Simulation summary

DFT (PBE) predicts that gudmundite (FeSbS) has a shear elastic modulus of 96 GPa and an elastic modulus (E) of 227 GPa. DFT (PBE) gives beta-dichromium nitride in P-31m (no spin) a shear elastic modulus of 143 GPa and an elastic modulus (E) of 368 GPa. In experiments on Cr2N (hexagonal, P-31m), the Young's modulus is 313.8 GPa.